Calculated properties

[r2SCAN+rVV10] P-4m2 AlInAs2(100) [zincblende (110)] on F-43m InAs(110): work of separation W_sep = 1.61 J/m^2, d_min across the interface = 2.46 Å, interfacial dipole shift = 0.18 eV
[r2SCAN+rVV10] cubic MgAl₂O₄ (100)/fcc Rh (100) interface (remark: this method missed its lab check): static dielectric constant ε⊥ of the film perpendicular to its plane = 7.97